Calculated properties

When ordered Sn0.5Ge0.5S0.5Te0.5 [R3m, rhombohedral] (ε_biax = -3.6% in the (0001) plane, all other strains zero) is calculated with rev-vdW-DF2, the lowest zone-center optical phonon frequency (negative if imaginary) is 72.63 1/cm. When Sc3BBi [Pm-3m] is calculated with GGA-PBE, the lowest zone-center optical phonon frequency (negative if imaginary) is 106.6 1/cm. When ordered Ge0.125Si0.875C [P3m1, trigonal] is calculated with SevenNet-l3i5 (machine-learned potential), the lowest zone-center optical phonon frequency (negative if imaginary) is 81.72 1/cm. When tetragonal PbTiO3 [P4mm] (+0.8% uniaxial strain along [001]) is calculated with GGA-PBE, the lowest zone-center optical phonon frequency (negative if imaginary) is 94.31 1/cm, the mean clamped-ion dielectric constant is 6.109, the mean long-wavelength refractive index is 2.471 and the Δn (ne − no) is -0.061. When unstrained PbTiO3 (P4mm) is measured, the electronic permittivity is 7 (300 K) and the refractive index is 2.6977 (at 589 nm). When ordered GeSe0.5Te0.5 [P4/mmm, tetragonal] (at a pressure of 1.5 GPa) is calculated with PET-MAD-S 1.6 (machine-learned potential), the lowest zone-center optical phonon frequency (negative if imaginary) is -124.2 1/cm. When ordered Sc0.25In0.25Al0.5N [I-4, tetragonal] (uniaxial strain ∥ [001]: -2.4%) is calculated with GGA-PBEsol, the lowest zone-center optical phonon frequency (negative if imaginary) is 189.8 1/cm, the mean clamped-ion dielectric constant is 6.028, the mean long-wavelength refractive index is 2.455 and the Δn (ne − no) is -0.051. When the Mo-Ir compound MoIr3 [Pm-3m, cubic] is calculated with GGA-PBEsol, the lowest zone-center optical phonon frequency (negative if imaginary) is 117.9 1/cm. We ran PET-OMat-S (machine-learned potential) on the Co-Al-Ni compound Co2AlNi [Pmmm, orthorhombic] and found that its lowest zone-center optical phonon frequency (negative if imaginary) is 200.9 1/cm. We ran DFT-LDA on B2 CoAl (ε_biax = -1% in the (001) plane) and found that its lowest zone-center optical phonon frequency (negative if imaginary) is 352.8 1/cm. We ran SCC-DFTB (tight binding) on BC8 Si (at a pressure of 3 GPa) and found that its lowest zone-center optical phonon frequency (negative if imaginary) is 167.1 1/cm. We ran optB88-vdW on ordered Ge0.375Si0.625 [Cmm2, orthorhombic] (at a pressure of 6 GPa) and found that its lowest zone-center optical phonon frequency (negative if imaginary) is 84.42 1/cm. We ran GGA-PBEsol on cadmium magnesium zinc oxide (Cd3MgZn2O6) [P31m, trigonal] (uniaxial strain ∥ [11-20]: +1%) and found that its lowest zone-center optical phonon frequency (negative if imaginary) is 68.96 1/cm. When vacancy-ordered double perovskite Cs2TeCl6 [Fm-3m] (+2% biaxial strain in the (001) plane, other dimensions held) is calculated with GGA-PBEsol, the lowest zone-center optical phonon frequency (negative if imaginary) is 32.12 1/cm, the mean clamped-ion dielectric constant is 3.253, the mean long-wavelength refractive index is 1.804 and the Δn (ne − no) is 0.000. When indium selenide (InSe) [I4/mcm, tetragonal] (same cell size and shape as InTe) is calculated with GGA-PBEsol, the lowest zone-center optical phonon frequency (negative if imaginary) is -38.80 1/cm. When the La-Hg compound LaHg2 [P6/mmm, hexagonal] is calculated with DFT-LDA, the lowest zone-center optical phonon frequency (negative if imaginary) is 51.42 1/cm. When ordered In0.5Ga0.5P0.5As0.5 [R3m, rhombohedral] (ε_biax = +2.4% in the (0001) plane) is calculated with PET-MAD-S 1.6 (machine-learned potential), the lowest zone-center optical phonon frequency (negative if imaginary) is 61.35 1/cm. We ran GGA-PBE on ordered Ga0.5Al0.5P0.5Sb0.5 [Pmm2, orthorhombic] and found that its lowest zone-center optical phonon frequency (negative if imaginary) is 76.67 1/cm. When CdHgZnTe3 [P3m1] is calculated with PET-OMat-S (machine-learned potential), the lowest zone-center optical phonon frequency (negative if imaginary) is 22.85 1/cm. We ran PET-OMat-S (machine-learned potential) on the Nb-W-Al compound NbWAl6 [P4/mmm, tetragonal] (at a pressure of 16 GPa) and found that its lowest zone-center optical phonon frequency (negative if imaginary) is 137.5 1/cm. We ran EAM (force field) on the Pt-Al compound PtAl2 [I4/mmm, tetragonal] (ε_biax = -2% in the (001) plane) and found that its lowest zone-center optical phonon frequency (negative if imaginary) is 165.0 1/cm. We ran MACE-MPA-0 (machine-learned potential) on manganese nickel arsenide (MnNiAs) [Pmm2, orthorhombic] and found that its lowest zone-center optical phonon frequency (negative if imaginary) is 60.68 1/cm. We ran GGA-PBE on Al4PN3 [P-43m, cubic] and found that its lowest zone-center optical phonon frequency (negative if imaginary) is 247.2 1/cm. We ran rigid-ion Morse (force field) on BaSc2SnO6 [R32] and found that its lowest zone-center optical phonon frequency (negative if imaginary) is -179.5 1/cm. We ran MACE-MPA-0 (machine-learned potential) on Ga2GeSiO7 [Cm, monoclinic] and found that its lowest zone-center optical phonon frequency (negative if imaginary) is -34.48 1/cm.